Calculated properties

Tm13Te20 (space group P2/m); r2SCAN+rVV10; mean atomic volume 33.3 A^3/atom
Ti₃TaW₂C₆ (space group P6₃mc, No. 186); DFT (r2SCAN); total magnetic moment per atom 0.00 μB/atom
RaAc₅Sb₂Te₄ (space group P4/mmm, No. 123); r2SCAN+rVV10; mean atomic volume 39.0 A^3/atom
Hf2WTe2 (space group I4/mmm); r2SCAN+rVV10; ΔEf -0.52 eV atom⁻¹
monoclinic Y₂MoO₆; DFT (r2SCAN); energy of the self-trapped electron level below the conduction band edge 1.67 eV; self-trapping energy EST for electrons 0.76 eV; energy gain from electron self-localization on a metal or metalloid atom 0.76 eV
Na2NdPd2 (space group P4/mbm); DFT (r2SCAN); bulk modulus 38 GPa
KB₂₁H₁₈ (space group P6₃/m, No. 176); hybrid DFT (HSE06); calculated minimum vertical gap between the valence and conduction bands 5.42 eV
Pb3O5 (space group Cmce), (010) surface; DFT (r2SCAN) (remark: with the H2O split); adsorption energy of H₂O at a cation site -1.17 eV; E_ads(CO) − E_ads(H₂O) on a metal or metalloid ion 0.96 eV
Cs₂RbAl₂AsSe₃ (space group P2₁/m, No. 11); hybrid DFT (HSE06); calculated bandgap 2.51 eV
Al₂Cr₂Te₅ (space group P6₃/mmc, No. 194); r2SCAN+rVV10; D_calc 5.15 g cm⁻³; formation energy with respect to competing phases 46 meV atom⁻¹; E_coh 3.49 eV atom⁻¹; DOS at the Fermi level 0.36 per eV per atom
Ac₈Rh₃Pd₂₁ (space group P4/mmm, No. 123); DFT (r2SCAN); ΔEf -0.66 eV atom⁻¹
K₃VSe₄ (space group Pnma, No. 62), Agᵢ defect; r2SCAN+rVV10; Ag–host binding energy for a single guest atom -0.96 eV; relaxation volume of one Ag interstitial 27.7 Å³; change in total cell magnetisation on addition of one silver atom 1 μ_B
Ba₁₆Cu₇ThHfTe₇O₄₈ (space group Amm2, No. 38); r2SCAN+U; mean atomic volume 14.0 A^3/atom
CaNb₂O₄ (space group Pbcm, No. 57); DFT (r2SCAN); ΔEf -2.93 eV atom⁻¹
MnFe₅Co₆ (space group Immm, No. 71); r2SCAN, from the Fermi surface; average Drude plasma frequency 5.71 eV
scheelite-type LuVO4 (space group I41/a), ion: O, by: vacancy, directions: 3; r2SCAN (on a learned potential's structures, which DFT didn't relax again where its forces were small, with any size correction from that potential's own relaxations); migration barrier Em for 3D O diffusion by the vacancy mechanism 1.08 eV